AsHSi (space group P213, No. 198)
functional: DFT (r2SCAN)
density ρ: 3.31 g/cm³
energy above the convex hull of competing phases: 60 meV/atom
atomization energy per atom: 3.31 eV/atom

AlNZr2 MAX phase, compare: mixture
functional: RPBE against the same mixture
RPBE energy relative to the mixture of competing phases: 22 meV/atom

NiRh (space group P-6m2)
functional: DFT (r2SCAN)
max. atomic moment: 1.05 μ_B
magnetic polarization J: 0.84 T
absolute spin polarisation at the Fermi level: 66 %
energy change from FM to the most stable non-FM ordering: 72.8 meV per magnetic atom

RbAg2NbS4 (space group Pma2)
functional: r²SCAN+rVV10
volume: 29.2 Å^3/atom

CrK3O8 (space group I-42m, No. 121)
functional: DFT (r2SCAN)
density ρ: 2.92 g/cm³
energy above the convex hull of competing phases: 220 meV/atom
atomization energy per atom: 3.67 eV/atom
observed: density = 2.89 g/cm³ (tetragonal)

V2OBr2 (space group I4/mmm)
functional: r²SCAN+U
max. atomic moment: 2.08 μ_B
magnetic polarization J: 0.00 T
energy change from FM to the most stable non-FM ordering: -254 meV per magnetic atom

zeta-C3Nb4
functional: DFT (r2SCAN)
total magnetic moment per atom: 0.00 Bohr magnetons per atom

CaMgPb (space group F-43m, No. 216)
functional: DFT (r2SCAN)
density ρ: 4.85 g/cm³
atomization energy per atom: 2.70 eV/atom